DFT results

formula, symmetry, theory, result
CdTi₂, No. 139, PBEsol, resistivity from phonons at 300 K (in the basal plane) 35.36 μΩ cm; resistivity from phonons at 300 K (along c) 37.23 μΩ cm; electron-phonon coupling constant λ 0.411; electrons' mean free path at 300 K 6.724 nm
3R-calcium disilicide, No. 166, PBEsol, "density of states within about 0.2 eV of the Fermi level 0.251 states/eV per atom; mean Fermi velocity 4.099 10⁵ m/s; Drude plasma energy (mean over directions) 2.430 eV; Drude plasma energy (in the basal plane) 2.155 eV; Drude plasma energy (along c) 2.903 eV; resistivity times mean free path, ρλ (mean over directions) 37.91 10⁻¹⁶ Ω m²"